We ran r2SCAN meta-GGA on CaLuNiGe3 (Cmmm, orthorhombic) and found that its density is 6.91 g/cm³, its cohesive energy is 4.45 eV/atom and its states at Fermi level is 0.326 per eV per atom.